Calculated properties

Crystal & Case & Functional & Remark & Equilibrium defect charge for any Fermi-level position in the band gap of 4H-SiC [e] \\
\hline
a C dangling bond (backed by three Si) with added H near the interface of SiO2 on the polar faces of 4H-SiC (model 4) & 0.9 Å into the 4H-SiC from interface 2, the C face, (000-1), of 4H-SiC against SiO2 & r²SCAN & one site in one model; shallow levels aren't counted; a lower structure may be missing & 0.00 \\